Computed values

| formula | space group | case | functional | remark | highest optical phonon frequency at Γ [1/cm] |
|---|---|---|---|---|---|
| Hg₄Mg₂SSe₅ | Cm, #8 | - | DFT-HSE06 | without LO-TO splitting | 334 |
| GeSi2 | I-4m2 | -2% biaxial strain in the (001) plane | DFT-PBEsol | without LO-TO splitting | 491 |